Calculated properties

Y3InS (Cmcm) by r2SCAN+rVV10 → shear elastic modulus 41.5 GPa, Young modulus 104 GPa, transverse contraction ratio 0.26, mass per unit volume 5.24 g/cm3, incompressibility K 70.3 GPa, universal anisotropy factor A_U 0.56
Li2PtAl (F-43m) by r2SCAN → shear elastic modulus 40.5 GPa, Young modulus 106 GPa, transverse contraction ratio 0.31, mass per unit volume 7.21 g/cm3, incompressibility K 91.6 GPa, universal anisotropy factor A_U 1.9
Zr2AuZn (P4/mmm) by r2SCAN → shear elastic modulus 34.1 GPa, Young modulus 93.5 GPa, transverse contraction ratio 0.37, mass per unit volume 9.74 g/cm3, incompressibility K 120 GPa, universal anisotropy factor A_U 2.6
AgPS (Pnma) by r2SCAN → shear elastic modulus 19.1 GPa, Young modulus 51.9 GPa, transverse contraction ratio 0.36, mass per unit volume 4.55 g/cm3, incompressibility K 59.0 GPa, universal anisotropy factor A_U 3.5